First-principles data

Formula & Case & Functional & r_min(Na–N), charge state q = +1 [Å] \\
\hline
AlN & interstitial sodium & DD-RSH-CAM & 2.09 \\